We ran r2SCAN shifted to the HSE06 gap on AgCuS (space group Cmcm) and found that its calculated E_onset − E_g is 0.29 eV, its threshold energy for direct absorption of 10 per micrometer is 2.31 eV, its 589 nm absorption coefficient due to k-conserving transitions is 7.4 per μm and its limiting efficiency of a 0.5-micrometre-thick solar cell based on the direct absorption spectrum is 25.2 %. We ran DFT-r2SCAN on RhLaAs2 (space group R-3m) and found that its mean net atomic charge of La from Bader analysis is 1.54 e, its mean net atomic charge of Rh from Bader analysis is -0.21 e and its mean net atomic charge of As from Bader analysis is -0.66 e. We ran DFT-r2SCAN on Au3Zn4Ga (space group P4/mmm) and found that its bare conduction-electron plasma energy E_p is 7.62 eV, its minimum Drude plasma frequency over polarization directions is 6.41 eV, its lowest-energy plasmon is 11.47 eV, its quasi-static Q_LSPR (−ε_1/ε_2) at 633 nm is 0.86, its solar-weighted absorptance of an optically thick sample is 20 % and its VLT (10 nm film) is 17 %. We ran DFT-r2SCAN on In3Pd2Ru (space group P4/mmm) and found that its bare conduction-electron plasma energy E_p is 5.39 eV, its minimum Drude plasma frequency over polarization directions is 5.13 eV, its lowest-energy plasmon is 12.27 eV, its quasi-static Q_LSPR (−ε_1/ε_2) at 633 nm is 0.48, its solar-weighted absorptance of an optically thick sample is 41 % and its VLT (10 nm film) is 40 %. We ran r2SCAN+U on OsMnRaO6 (space group C2) and found that its Mn 3d electron count per atom (filled states) is 4.8, its occupied Mn 3d band centre relative to the VBM is -4.77 eV, its Os 5d electron count per atom (filled states) is 5.0, its occupied Os 5d band centre relative to the VBM is -5.31 eV, its O 2p electron count per atom (filled states) is 4.9 and its occupied O 2p band centre relative to the VBM is -3.98 eV. When Pt5SrGe3 (space group Cmcm) is calculated with DFT-r2SCAN, the bare conduction-electron plasma energy E_p is 3.15 eV, the minimum Drude plasma frequency over polarization directions is 2.40 eV, the lowest-energy plasmon is 14.20 eV, the quasi-static Q_LSPR (−ε_1/ε_2) at 633 nm is 0.01, the solar-weighted absorptance of an optically thick sample is 46 % and the VLT (10 nm film) is 27 %. We ran r2SCAN+U on Ca2AgNi2V3O12 (space group I41/acd) and found that its volume per atom is 11.9 Å³/atom. When Mn2Pd3Al (space group P2/m) is calculated with DFT-r2SCAN, the volume per atom is 14.6 Å³/atom. We ran r2SCAN+U shifted to the HSE06 gap on Mg2VF6 (space group P42/mnm) and found that its n_∞ is 1.44, its ion-clamped dielectric constant is 2.07, its n(589 nm) is 1.45, its long-wavelength refractive-index anisotropy is 0.014, its birefringence at 589 nm is 0.014 and its ν_d is 98. When PtS (space group P42/m) is calculated with r2SCAN shifted to the HSE06 gap, the n_∞ is 3.62, the ion-clamped dielectric constant is 13.1, the n(589 nm) is 4.36, the long-wavelength refractive-index anisotropy is 0.085, the birefringence at 589 nm is 0.423 and the threshold energy for direct absorption of 1 per micrometer is 1.62 eV. We ran DFT-r2SCAN on AgCuSrAs2 (space group P4/nmm) (remark: elastically unstable) and found that its single-crystal elastic constant C11 is 87.7 GPa, its single-crystal elastic constant C12 is 63.4 GPa, its single-crystal elastic constant C13 is 58.0 GPa, its single-crystal elastic constant C33 is 113 GPa, its single-crystal elastic constant C44 is -4.8 GPa and its single-crystal elastic constant C66 is 27.2 GPa. We ran DFT-r2SCAN on Zn10ScBa (space group Pmmm) and found that its imaginary part of the interband dielectric function at 0.5 eV is 68, its imaginary part of the interband dielectric function at 0.75 eV is 36, its imaginary part of the interband dielectric function at 1 eV is 28, its imaginary part of the interband dielectric function at 1.25 eV is 28, its imaginary part of the interband dielectric function at 1.5 eV is 34 and its imaginary part of the interband dielectric function at 2 eV is 27. When Ga3PdRu2 (space group Cmmm) is calculated with DFT-r2SCAN, the ratio of absorption cross-section to particle volume for a small sphere suspended in water at wavelengths of 400 to 700 nm is 14 μm²/μm³ and the ratio of absorption cross-section to particle volume for a small sphere suspended in water at wavelengths of 700 to 1350 nm is 6.1 μm²/μm³. We ran DFT-r2SCAN on Sn4PtRh2 (space group R-3m) and found that its Drude plasma energy ħΩ_p is 5.62 eV, its rms electron group velocity at E_F is 8.24 ×10⁵ m/s, its product of electrical resistivity ρ and carrier mean free path λ is 13.4 ×10⁻¹⁶ Ω m², its ω_p,min is 3.67 eV, its maximum plasma frequency is 6.37 eV and its product of bulk resistivity and mean free path (ρ_0λ) along the optimal axis is 10.5 ×10⁻¹⁶ Ω m². We ran DFT-r2SCAN on FeMn3Sc2 (space group Cmcm) and found that its net spin moment is 0.58 μ_B/atom. When TlI3O9 (space group R-3) is calculated with r2SCAN+rVV10, the band-gap shift per unit pressure is 32.8 meV/GPa, the calculated derivative of the band gap with respect to ln V is -1.25 eV, the calculated logarithmic volume derivative of the minimum direct bandgap is -1.38 eV and the hydrostatic bulk modulus is 38.1 GPa. When CrZnMg30O32 (space group P4/mmm) is calculated with r2SCAN+U, the heat of formation is -2.95 eV per atom. When ReF5 (space group C2/c) is calculated with DFT-HSE06, the maximum absolute site-projected moment within Re spheres is 0.88 μ_B. We ran DFT-r2SCAN on YKP2O7 (space group Cmcm) and found that its heat of formation is -2.90 eV per atom. When UTm3K3S8 (space group R-3m) is calculated with DFT-HSE06 (remark: 4f levels left out), the calculated electronic band gap is 2.76 eV. When ZrFeRh4Zn2 (space group P4/mmm) is calculated with DFT-r2SCAN, the magnetic moment on the zirconium atom is -0.10 μ_B, the magnetic moment on the iron atom is 3.42 μ_B and the magnetic moment on the rhodium atom is 0.34 μ_B. When Ba3Ag2Zn (space group Pnma) is calculated with DFT-r2SCAN, the Drude plasma energy ħΩ_p is 1.92 eV, the rms electron group velocity at E_F is 2.68 ×10⁵ m/s, the product of electrical resistivity ρ and carrier mean free path λ is 39.2 ×10⁻¹⁶ Ω m², the ω_p,min is 1.57 eV, the maximum plasma frequency is 2.43 eV and the product of bulk resistivity and mean free path (ρ_0λ) along the optimal axis is 27.8 ×10⁻¹⁶ Ω m². We ran DFT-r2SCAN on AlIrHf (space group Cmcm) (remark: metallic, and in good metals electrons carry most of the heat) and found that its B/G is 2.30, its longitudinal sound velocity is 4.79 km/s, its shear wave velocity is 2.52 km/s, its mean sound speed is 2.81 km/s, its θ_D is 326 K and its theoretical minimum κ_L is 0.83 W/(m·K). We ran DFT-r2SCAN on BaPd4As3 (space group P4/mmm) and found that its imaginary part of the interband dielectric function at 3 eV is 5.9 and its imaginary part of the interband dielectric function at 5 eV is 7.2.